{"compound": "Li₅NCl₂", "space_group": "R3̄m", "system": "carbon at the nitrogen position, 1 in 4", "method": "r2SCAN", "net spin moment of the cell [μB]": 1, "largest spin moment on one atom [μB]": 0.456}
{"compound": "Ga₂CaAs₂", "space_group": "R3̄m", "method": "MACE-MPA-0 (machine-learned potential)", "volume [Å³/atom]": 23.3}